{"compound": "CsTaSe3", "space_group": "P63mc", "method": "r2SCAN+rVV10", "Cs 5p orbital occupancy per atom": 6.0, "Cs 5p-band center vs. VBM (occupied states) [eV]": -8.26, "Ta 5d orbital occupancy per atom": 3.7, "Se 4p orbital occupancy per atom": 4.6, "Se 4p-band center vs. VBM (occupied states) [eV]": -2.57}
{"compound": "Ag4AuSn", "space_group": "Amm2", "method": "r²SCAN", "Sn 5p orbital occupancy per atom": 3.1, "normalized first moment of the occupied Sn 5p projected density of states about EF [eV]": -3.62}
{"compound": "BaLa4Ti4O15", "space_group": "P-3c1, trigonal", "method": "r²SCAN", "Ti 3d orbital occupancy per atom": 2.0, "Ti 3d-band center vs. VBM (occupied states) [eV]": -2.88, "O 2p orbital occupancy per atom": 4.9, "O 2p-band center vs. VBM (occupied states) [eV]": -1.92}
{"compound": "CaAl2I8", "space_group": "C2/m", "method": "r2SCAN+rVV10", "Al 3p orbital occupancy per atom": 1.8, "I 5p orbital occupancy per atom": 5.3, "I 5p-band center vs. VBM (occupied states) [eV]": -1.45}
{"compound": "Fe3Rh2Pt", "space_group": "P4/mmm", "method": "r²SCAN", "Fe 3d orbital occupancy per atom": 6.4, "normalized first moment of the occupied Fe 3d projected density of states about EF [eV]": -3.81, "Rh 4d orbital occupancy per atom": 8.4, "normalized first moment of the occupied Rh 4d projected density of states about EF [eV]": -3.02, "Pt 5d orbital occupancy per atom": 9.1, "normalized first moment of the occupied Pt 5d projected density of states about EF [eV]": -4.01}
{"compound": "Sr2AcPaO6", "space_group": "P2_1/c, monoclinic", "method": "r²SCAN", "Ac 6d orbital occupancy per atom": 1.2, "Ac 6d-band center vs. VBM (occupied states) [eV]": -2.05, "Ac 5f orbital occupancy per atom": 0.5, "Ac 5f-band center vs. VBM (occupied states) [eV]": -1.43, "Pa 6d orbital occupancy per atom": 1.7, "Pa 6d-band center vs. VBM (occupied states) [eV]": -2.54}
{"compound": "Ca5YTe6", "space_group": "C2/m, monoclinic", "method": "r2SCAN+rVV10", "Y 4d orbital occupancy per atom": 2.1, "Te 5s orbital occupancy per atom": 1.8, "normalized first moment of the occupied Te 5s projected density of states about EF [eV]": -12.42, "Te 5p orbital occupancy per atom": 5.2, "normalized first moment of the occupied Te 5p projected density of states about EF [eV]": -4.00}
{"compound": "Gd3Mg3CuIn2", "space_group": "P-62m, hexagonal", "method": "r²SCAN", "Gd 5d orbital occupancy per atom": 2.3, "normalized first moment of the occupied Gd 5d projected density of states about EF [eV]": -1.42, "Gd 4f orbital occupancy per atom": 7.0, "normalized first moment of the occupied Gd 4f projected density of states about EF [eV]": -5.52, "Cu 3d orbital occupancy per atom": 9.8, "normalized first moment of the occupied Cu 3d projected density of states about EF [eV]": -2.90}